Calculated properties

crystal & case & method & remark & energy per atom relative to the bulk metal [eV] & binding energy per atom against free atoms (positive if bound) [eV] & energy to split into adsorbed clusters of 3 and 2 atoms [eV] \\
\hline
a 5-atom Cu cluster on Si(111), with one CH3 on each top Si atom & lowest form found, unreacted with the surface & PBEsol & the same calculation in r2SCAN+rVV10 missed its lab check; may include a change of the surface itself; a cluster changed between flat and heaped in this method; the flat form may be barely stable, or a saddle & 1.99 & 2.09 & 2.26 \\